Computed values

When platinum substituting for tantalum (Pt<sub>Ta</sub>) in Ta<sub>4</sub>N<sub>3</sub> in I4/mmm (vacancy-ordered rock-salt structure, lowest-energy inequivalent site) is calculated with optB86b-vdW on r2SCAN geometries (remark: not checked against measurements), the Pt impurity formation energy, referenced to bulk Pt and bulk Ta is 2.36 eV.

When the dissociation of SiH<sub>3</sub>N(C(CH<sub>3</sub>)(NCH<sub>3</sub>))(CH<sub>3</sub>)* into Me-amd* and SiH<sub>3</sub>* on Co/Si-terminated CoSi<sub>2</sub>(110) (Me-amd: N,N'-dimethylacetamidinate) is calculated with RPBE//rev-vdW-DF2 (remark: it probably has a faster way to split; DFT didn't follow the whole path; the reactant is unbound in this method, so this means little), the E<sub>TS</sub> − E<sub>IS</sub>, with the adsorbed reactant as initial state is 0.08 eV.